formula & space group & theory & calculated ΔE (lowest direct gap − fundamental gap, free-standing 1L) [eV] & depth of the highest occupied state below the vacuum level in an isolated layer [eV] & vacuum level offset ΔE$_{vac}$ between the two sides of an isolated layer [eV] & calculated band gap increase from bulk to freestanding monolayer [eV] & 2D magnetization M$_{2D}$ of a freestanding layer [μB per nm²] \\
\hline
PbZnSrAs$_{2}$ & #166 & rev-vdW-DF2 & 0.00 & 3.84 & 0.00 & 0.48 & 0 \\